## the gas-phase reaction Ba(OtBu)2 → Ba(OH)(OtBu) + Me2C=CH2
transition-state theory on ωB97M(2)//PBE0-D3(BJ) results
remark: not checked against measurements
log10 of the HPL rate constant k∞ in s⁻¹ at 200 °C: -15.8
log10 of the HPL rate constant k∞ in s⁻¹ at 300 °C: -10.8
log10 of the HPL rate constant k∞ in s⁻¹ at 400 °C: -7.2

## gas-phase reaction BH2(NHtBu) → BH + tBuNH2
transition-state theory on CCSD(T)//PBE0-D3(BJ) results
remark: not checked against measurements; the saddle lies below the separated products
log10 of the HPL rate constant k∞ in s⁻¹ at 200 °C: -35.0
log10 of the HPL rate constant k∞ in s⁻¹ at 300 °C: -25.9
log10 of the HPL rate constant k∞ in s⁻¹ at 400 °C: -20.0

## gas-phase reaction AsH2(NHMe) → AsH3 + HN=CH2
transition-state theory on ωB97M(2)//PBE0-D3(BJ) results
remark: not checked against measurements
log10 of the HPL rate constant k∞ in s⁻¹ at 200 °C: -18.2
log10 of the HPL rate constant k∞ in s⁻¹ at 300 °C: -12.7
log10 of the HPL rate constant k∞ in s⁻¹ at 400 °C: -8.8

## the gas-phase reaction SiH3(OPh) → SiH2 + phenol
transition-state theory on ωB97M-V//PBE0-D3(BJ) results
remark: not checked against measurements
log10 of the HPL rate constant k∞ in s⁻¹ at 200 °C: -22.3
log10 of the HPL rate constant k∞ in s⁻¹ at 300 °C: -16.0
log10 of the HPL rate constant k∞ in s⁻¹ at 400 °C: -11.6

## gas-phase reaction ZnCl(NHMe) → ZnHCl + HN=CH2
transition-state theory on ωB97M-V//PBE0-D3(BJ) results
remark: not checked against measurements
log10 of the HPL rate constant k∞ in s⁻¹ at 200 °C: -8.0
log10 of the HPL rate constant k∞ in s⁻¹ at 300 °C: -4.3
log10 of the HPL rate constant k∞ in s⁻¹ at 400 °C: -1.8

## gas-phase reaction GaCl2(NHiPr) → GaHCl2 + HN=CMe2
transition-state theory on CCSD(T)//PBE0-D3(BJ) results
remark: not checked against measurements
log10 of the HPL rate constant k∞ in s⁻¹ at 200 °C: -3.9
log10 of the HPL rate constant k∞ in s⁻¹ at 300 °C: -0.9
log10 of the HPL rate constant k∞ in s⁻¹ at 400 °C: 1.2

## gas-phase reaction SiH3(OtBu) → SiH2 + tBuOH
transition-state theory on PBE0-D3(BJ) results
remark: not checked against measurements; the saddle lies below the separated products
log10 of the HPL rate constant k∞ in s⁻¹ at 200 °C: -20.1
log10 of the HPL rate constant k∞ in s⁻¹ at 300 °C: -14.2
log10 of the HPL rate constant k∞ in s⁻¹ at 400 °C: -10.0

## gas-phase reaction Mo(O)Et4 → Mo(O)HEt3 + C2H4
transition-state theory on PBE0-D3(BJ)//ωB97M-V results
remark: not checked against measurements
log10 of the HPL rate constant k∞ in s⁻¹ at 200 °C: 1.2
log10 of the HPL rate constant k∞ in s⁻¹ at 300 °C: 3.2
log10 of the HPL rate constant k∞ in s⁻¹ at 400 °C: 4.6

## gas-phase reaction TiH(OMe)3 → Ti(OMe)2 + MeOH
transition-state theory on PBE0-D3(BJ) results
remark: not checked against measurements; the saddle lies below the separated products; the products need a change of spin
log10 of the HPL rate constant k∞ in s⁻¹ at 200 °C: -11.9
log10 of the HPL rate constant k∞ in s⁻¹ at 300 °C: -7.3
log10 of the HPL rate constant k∞ in s⁻¹ at 400 °C: -4.1

## the gas-phase reaction GaMe2(NiPr2) → GaHMe2 + iPrN=CMe2
transition-state theory on PBE0-D3(BJ) results
remark: not checked against measurements
log10 of the HPL rate constant k∞ in s⁻¹ at 200 °C: -1.9
log10 of the HPL rate constant k∞ in s⁻¹ at 300 °C: 0.7
log10 of the HPL rate constant k∞ in s⁻¹ at 400 °C: 2.6

## the gas-phase reaction Lu(NEt2)3 → LuH(NEt2)2 + EtN=CHMe
transition-state theory on ωB97M-V//PBE0-D3(BJ) results
remark: not checked against measurements; the saddle lies below the separated products
log10 of the HPL rate constant k∞ in s⁻¹ at 200 °C: 1.2
log10 of the HPL rate constant k∞ in s⁻¹ at 300 °C: 4.6
log10 of the HPL rate constant k∞ in s⁻¹ at 400 °C: 6.5

## the gas-phase reaction SnMe3(NHiPr) → SnMe3(NH2) + propene
transition-state theory on ωB97M(2)//PBE0-D3(BJ) results
remark: not checked against measurements
log10 of the HPL rate constant k∞ in s⁻¹ at 200 °C: -16.7
log10 of the HPL rate constant k∞ in s⁻¹ at 300 °C: -11.4
log10 of the HPL rate constant k∞ in s⁻¹ at 400 °C: -7.7